| Formula | Symmetry | Functional | Result |
|---|---|---|---|
| HfGeO4 | I41/amd | PET-OMAD-S (machine-learned potential) | C44 89.64 GPa; maximum zone-centre vibrational frequency of the computational cell 888.6 cm⁻¹; Poisson's ratio (Voigt–Reuss–Hill average) 0.316; aggregate compressional wave velocity V_P 6.580 km/s; v_t (polycrystal) 3.416 km/s; Debye characteristic temperature from elastic data 504.1 K |
| ordered BaGa₀.₅Al₀.₅ | R3m | PET-OMAD-S (machine-learned potential) | C44 32.29 GPa; Poisson's ratio (Voigt–Reuss–Hill average) 0.050 |
| FrScSe2 | R-3m | PET-MAD-S 1.6+D3(BJ) (machine-learned potential) | C44 21.57 GPa; Poisson's ratio (Voigt–Reuss–Hill average) 0.251; aggregate compressional wave velocity V_P 3.526 km/s; v_t (polycrystal) 2.034 km/s; Debye characteristic temperature from elastic data 216.8 K |
| Er2 La1 Tl1 | P4/mmm | MACE-MPA-0 (machine-learned potential) | C44 32.18 GPa; Poisson's ratio (Voigt–Reuss–Hill average) 0.298; aggregate compressional wave velocity V_P 2.921 km/s; v_t (polycrystal) 1.567 km/s; Debye characteristic temperature from elastic data 166.7 K |
| Al2 Se1 Te3 Tl2 | P3m1 | rVV10 | C44 8.04 GPa; Poisson's ratio (Voigt–Reuss–Hill average) 0.293 |
| In3 La1 Pt1 | I4mm | MACE-MPA-0 (machine-learned potential) | C44 24.63 GPa; Poisson's ratio (Voigt–Reuss–Hill average) 0.362; aggregate compressional wave velocity V_P 3.298 km/s; v_t (polycrystal) 1.533 km/s; Debye characteristic temperature from elastic data 175.3 K |
| Co2 P2 Ta1 | P-3m1 | MACE-MPA-0 (machine-learned potential) | C44 101.0 GPa; Poisson's ratio (Voigt–Reuss–Hill average) 0.312; aggregate compressional wave velocity V_P 5.543 km/s; v_t (polycrystal) 2.895 km/s; Debye characteristic temperature from elastic data 410.1 K |
| Hg3Zn2SeTe4 | R3m | PET-OMAD-S (machine-learned potential) | C44 13.61 GPa; Poisson's ratio (Voigt–Reuss–Hill average) 0.351; aggregate compressional wave velocity V_P 3.001 km/s; v_t (polycrystal) 1.439 km/s; Debye characteristic temperature from elastic data 153.7 K |